Calculated properties

compound	space group	system	method	remark	result
tetragonal Cs2SiCl4Br2	I4/mmm	-	r2SCAN	doubtful	orientationally averaged effective hole mass (harmonic average) 1.681 m₀
monoclinic Zn3CdSTe3	Cm	-	PBEsol	-	orientationally averaged effective hole mass (harmonic average) 0.217 m₀; Hill shear modulus 22.52 GPa; E_VRH 59.18 GPa; highest Γ-point phonon frequency of the simulation cell 286.6 cm⁻¹; energy of mixing ΔE_mix (reference states: Zn4STe3 and Cd4STe3, both in space group I-42m) 5.418 meV/atom; Poisson's ratio (Voigt–Reuss–Hill average) 0.314
monoclinic Ca2S3O3	C2	-	r²SCAN+D3(BJ)-ATM	-	orientationally averaged effective hole mass (harmonic average) 0.830 m₀; highest Γ-point phonon frequency of the simulation cell 802.1 cm⁻¹
tetragonal beryllium zinc sulfide BeZnS2	P-4m2	-	r2SCAN	-	orientationally averaged effective hole mass (harmonic average) 0.463 m₀
K3NaCl4	Cmmm	-	WC	-	orientationally averaged effective hole mass (harmonic average) 1.567 m₀
monoclinic GeC2O4	C2/c	-	rVV10	-	orientationally averaged effective hole mass (harmonic average) 1.515 m₀; Hill shear modulus 8.84 GPa; E_VRH 22.63 GPa; Poisson's ratio (Voigt–Reuss–Hill average) 0.280
rhombohedral PbCdSTe	R3m	-	PBEsol	-	orientationally averaged effective hole mass (harmonic average) 0.500 m₀; Hill shear modulus 9.32 GPa; E_VRH 24.93 GPa; C11 63.57 GPa; C12 47.48 GPa
monoclinic CaHfSi2O7	C2	-	r²SCAN+D3(BJ)	doubtful	orientationally averaged effective hole mass (harmonic average) 2.499 m₀
monoclinic Cu2Ga2Se3S	C2	-	PBEsol	-	orientationally averaged effective hole mass (harmonic average) 0.149 m₀; Hill shear modulus 32.21 GPa; E_VRH 84.39 GPa; highest Γ-point phonon frequency of the simulation cell 320.8 cm⁻¹; energy of mixing ΔE_mix (reference states: CuGaSe2 and CuGaS2, both in space group I-42d) 3.726 meV/atom; Poisson's ratio (Voigt–Reuss–Hill average) 0.310
InGaAl3Sb5	R3m	-	r2SCAN	-	orientationally averaged effective hole mass (harmonic average) 0.146 m₀
Ca2MgSe3	P-3m1	-	PBEsol	-	orientationally averaged effective hole mass (harmonic average) 0.388 m₀; Hill shear modulus 35.03 GPa; E_VRH 86.97 GPa; C11 99.45 GPa; C12 32.56 GPa
tetragonal MgHgSi2P4	I-4	-	WC	-	orientationally averaged effective hole mass (harmonic average) 0.357 m₀
monoclinic lanthanum hafnate	C2/m	-	r2SCAN	doubtful	orientationally averaged effective hole mass (harmonic average) 1.819 m₀
tetragonal ordered In0.8Al0.2As	I-4m2	-	HLE17	doubtful: the gap is so narrow that the bands may be inverted	orientationally averaged effective hole mass (harmonic average) 0.052 m₀
monoclinic HgAsOSe	C2	-	TM	-	orientationally averaged effective hole mass (harmonic average) 0.862 m₀
tetragonal silver gallium aluminum oxide Ag2GaAlO4	I-4	-	GAM	doubtful	orientationally averaged effective hole mass (harmonic average) 2.547 m₀
rhombohedral sodium lithium bismuth chloride NaLi2BiCl6	R3	-	TASK	-	orientationally averaged effective hole mass (harmonic average) 3.240 m₀
monoclinic Ca2CdI5Br	Cm	-	r²SCAN+D3(BJ)	doubtful	orientationally averaged effective hole mass (harmonic average) 0.845 m₀
tetragonal silver gallium tin sulfide AgGaSnS4	I-4	-	PBEsol	-	orientationally averaged effective hole mass (harmonic average) 0.411 m₀; Hill shear modulus 17.21 GPa; E_VRH 44.14 GPa; C11 47.10 GPa; C12 20.39 GPa
tetragonal cesium silver chloride Cs2AgCl7	I4/mmm	-	PBEsol	doubtful	orientationally averaged effective hole mass (harmonic average) 0.821 m₀
orthorhombic indium gallium aluminum phosphide InGaAlP3	Cmc21	-	PBEsol	-	orientationally averaged effective hole mass (harmonic average) 0.310 m₀; Hill shear modulus 40.98 GPa; E_VRH 104.7 GPa; Poisson's ratio (Voigt–Reuss–Hill average) 0.277; Vickers hardness predicted by an empirical model 6.189 GPa
orthorhombic gallium aluminum sulfide GaAlS3	Cmc21	-	HSE06+D3(BJ)	-	orientationally averaged effective hole mass (harmonic average) 0.772 m₀; Hill shear modulus 30.23 GPa; E_VRH 76.21 GPa; Poisson's ratio (Voigt–Reuss–Hill average) 0.261
trigonal lithium barium telluride Li2BaTe2	P-3m1	-	r²SCAN+D3(BJ)	-	orientationally averaged effective hole mass (harmonic average) 0.465 m₀
hexagonal cesium cadmium antimonide CsCdSb	P63/mmc	-	TM	-	orientationally averaged effective hole mass (harmonic average) 0.060 m₀
trigonal strontium magnesium sulfide Sr2MgS3	P-3m1	-	LMBJ	-	orientationally averaged effective hole mass (harmonic average) 0.689 m₀
calcite-type magnesium carbonate	-	+0.75% biaxial strain in the (0001) plane	PBEsol	-	orientationally averaged effective hole mass (harmonic average) 2.994 m₀; ΔE vs. the undeformed cell 0.753 meV/atom; average in-plane stress (tensile positive) 2.080 GPa
rhombohedral ordered MgSe0.5Te0.5	R-3m	-	rMS-RPBEl	-	orientationally averaged effective hole mass (harmonic average) 0.332 m₀; energy relative to the P3m1 phase 58.92 meV/atom
tetragonal ordered RbBr0.2I0.8	I4/mmm	-	LDA	-	orientationally averaged effective hole mass (harmonic average) 1.237 m₀
cubic calcium magnesium telluride CaMg3Te4	Pm-3m	-	TM	-	orientationally averaged effective hole mass (harmonic average) 0.298 m₀; energy of mixing ΔE_mix (reference states: CaTe and MgTe, both in space group Fm-3m) 47.78 meV/atom
Na2CdZrO4	I-4	-	AK13	-	orientationally averaged effective hole mass (harmonic average) 2.638 m₀
RbLiBr2	Immm	-	r2SCAN	doubtful	orientationally averaged effective hole mass (harmonic average) 1.220 m₀
monoclinic BaSiTe3	C2/m	-	PBEsol	-	orientationally averaged effective hole mass (harmonic average) 0.338 m₀